First-principles data

| Crystal | Symmetry | System | Functional | Remark | 3D migration barrier [eV] | Peak energy of the highest impurity–vacancy exchange step, measured from the most strongly bound impurity–vacancy pair [eV] |
|---|---|---|---|---|---|---|
| Ti2N | P42/mnm | Si migration by the vacancy mechanism, on Ti's site, paired with a vacancy of Ti | optB86b-vdW on r²SCAN geometries | not checked against measurements; activation energies built on it missed their lab check | 2.15 | 2.12 |